Computed values

Calculations on the BiSc3Te2 (001) surface [Immm, #71] (6.2 Å film) with PET-OMat-S (machine-learned potential) yield a surface formation energy of 0.63 J/m^2.